Computed values

rev-vdW-DF2 predicts that PtPd8 [I4/mmm] has an average DOS within approximately ±0.4 eV of the Fermi level of 1.747 states/eV per atom.

HSE06 predicts that gold at the zinc position (9-fold site) in Y2PtZn5 [P21/m] (on 1 of 20 sublattice sites) has an average DOS within approximately ±0.4 eV of the Fermi level of 0.406 states/eV per atom.

r2SCAN predicts that zinc at the copper position (next to 8 Al, 1 Cu and 5 Ir) in Ir2Ni3Cu3Al8 [P4mm] (on 1 of 6 sublattice sites) has an average DOS within approximately ±0.4 eV of the Fermi level of 0.324 states/eV per atom.

LDA gives MgPtNiAl [F-43m] an average DOS within approximately ±0.4 eV of the Fermi level of 0.472 states/eV per atom.

PBEsol gives lanthanum at the yttrium position (next to 3 N) in Y8CN3 [R-3m] (on 1 of 32 sublattice sites) an average DOS within approximately ±0.4 eV of the Fermi level of 0.822 states/eV per atom.

r2SCAN gives iridium at the indium position in CuAl2-type AgIn2 (on 1 of 16 sublattice sites) an average DOS within approximately ±0.4 eV of the Fermi level of 0.371 states/eV per atom.

r2SCAN gives Pt substituting for Pd in ErPdCu4 [F-43m] (1 in 4) (remark: doubtful: the cells may be in different spin or electronic states, so their differences needn't come from the stated change) an average DOS within approximately ±0.4 eV of the Fermi level of 0.862 states/eV per atom, an electron spin polarization in an energy window around EF of -48.00 %, a net magnetic moment of the simulation cell (spin only) of 11.09 μ_B and a largest on-site spin moment of 2.739 μ_B.

HSE06 gives Ti2Pt3Pd3 [P63/mmc] an average DOS within approximately ±0.4 eV of the Fermi level of 0.192 states/eV per atom.

PBEsol predicts that rhodium at the niobium position in Nb3S4 [P63/m] (on 1 of 12 sublattice sites) has an average DOS within approximately ±0.4 eV of the Fermi level of 0.438 states/eV per atom.

BLYP predicts that a neutral missing germanium atom in Mn2CuGe [P4/mmm] (supercell of 32 atoms) has an average DOS within approximately ±0.4 eV of the Fermi level of 0.802 states/eV per atom, an electron spin polarization in an energy window around EF of -31.57 % and a largest on-site spin moment of 2.832 μ_B.

PBEsol gives TaNb3Ru12 [Im-3m] an average DOS within approximately ±0.4 eV of the Fermi level of 1.095 states/eV per atom, a polycrystalline shear modulus in the Voigt-Reuss-Hill approximation of 145.5 GPa, an isotropic Young's modulus in the Voigt–Reuss–Hill (VRH) scheme of 375.4 GPa, a highest zone-center phonon frequency of the computed cell of 211.6 cm⁻¹, an energy of mixing ΔE_mix (reference states: NbRu3 and TaRu3, both in space group Pm-3m) of -0.422 meV/atom and a Poisson's ratio νH in the Hill approximation of 0.290.

r2SCAN gives osmium at the iron position in MnFeGe [Pmmn] (on 1 of 8 sublattice sites) an average DOS within approximately ±0.4 eV of the Fermi level of 0.500 states/eV per atom, an electron spin polarization in an energy window around EF of -32.93 %, a net magnetic moment of the simulation cell (spin only) of 43.83 μ_B and a largest on-site spin moment of 3.546 μ_B.